Br4CdNa2 (No. 65), uniaxially strained by -1.5% along [001] by HSE06+BSE → binding energy of the lowest zero-momentum exciton 0.797 eV, reflectance R at λ = 589 nm 10.92 %, refractive index at a wavelength of 589 nm 1.987
Ag2K2Se4Ti (No. 21) by HSE06+BSE → binding energy of the lowest zero-momentum exciton 0.441 eV
FH3Si (No. 14) by HSE06+BSE → binding energy of the lowest zero-momentum exciton 2.470 eV, lowest bright exciton energy 5.282 eV, real part of the complex refractive index at 589 nm with excitonic effects 1.596
AlF6La (No. 225) by HSE06+BSE (remark: doubtful) → binding energy of the lowest zero-momentum exciton 2.871 eV, lowest bright exciton energy 6.571 eV, real part of the complex refractive index at 589 nm with excitonic effects 1.417